The (010) surface of MgCd2Hg2Te5 in Imm2 (9.2 Å film) was studied in HSE06 hybrid DFT, where its calculated band gap equals 1.82 eV. The (110) surface of CV2 in Pbcn (7.1 Å thick) was studied in r2SCAN meta-GGA, where its density of states within about 0.2 eV of the Fermi level equals 0.776 states/eV per atom. Within r2SCAN+SOC, SnGe8Si in R3m is found to have a density of states within about 0.4 eV of the Fermi level of 0.038 states/eV per atom. CaY2AlO in P4/mmm was studied in SevenNet-0 (machine-learned potential), where its shear modulus (Hill average) equals 37.38 GPa, its Young's modulus (Hill average) equals 97.59 GPa, its elastic constant C11 equals 143.4 GPa, its elastic constant C12 equals 69.45 GPa, its elastic constant C13 equals 47.49 GPa and its elastic constant C33 equals 139.2 GPa. A (100)-oriented film of K2CdSiTe4 (thickness t ≈ 13 Å (ordered-cell indices), Se substitution at the outermost Te sites) was studied in r2SCAN meta-GGA, where its ionization energy equals 5.47 eV. Within DFT-LDA, the (100) surface of TiIrZn2 in P21/m (9.9 Å thick) (remark: doubtful: it includes the strain energy of another functional's geometry) is found to have a surface energy of 1.63 J/m2. A neutral Ta vacancy in NaBa3Ta2O9 in P-3m1 (45-atom cell, from the pure elements) was studied in DFT (PBEsol), where its defect formation energy equals 15.17 eV. Within HSE06 hybrid DFT, HfVO4 in Pmmm (remark: doubtful) is found to have a calculated band gap of 2.01 eV. Arsenic on the tin site in Ca6Sn2NF in I4/mmm (substitution level 1/6) was studied in ωB97X (remark: doubtful), where its net spin moment of the cell equals 0.000 μB and its largest spin moment on one atom equals 0.000 μB. Within DFT (PBEsol), the (11-20) surface of LaPtPdIn in R3m (9.2 Å film) is found to have a surface energy of 1.18 J/m2. BaMg2FeH8 in P-3m1 was studied in DFT-LDA, where its energy of formation equals -0.57 eV/atom. Within DFT (PBEsol), the (11-20) surface of CdSnS2 in P63mc (6.0 Å thick) is found to have a surface energy of 0.27 J/m2.